First-principles data

hexagonal BN, Al_{B}, at the measured lattice, charge -1, spin 1/2, about Cs symmetry, nucleus: B with 3 N at 1.44 to 1.45 Å, 2.53 Å from the atom with the most spin, mean of 2 alike by HSE06 (remark: this charge is never the stable one; in a test radical the isotropic part was over 25% off the all-electron value) -> ¹¹B Fermi contact term A_iso -0.69 MHz, axial part b of the boron-11 hyperfine tensor (where A∥ = a + 2b) 1.43 MHz